Task: estimate the PET-OMat-S (machine-learned potential) result for Co at the Ni position (CoNi) in trigonal NiCuAl3 (P3m1, no. 156) (1 in 6).
Answer: ΔE_sub 0.12 eV